Q: What does HSE12s give for rhodium silicide (P2_1/c)?
A: The calculated band gap is 0.0 eV.

Task: estimate the HSE result for SnPbBaO4 (Cmcm).
Answer: calculated band gap 3.8 eV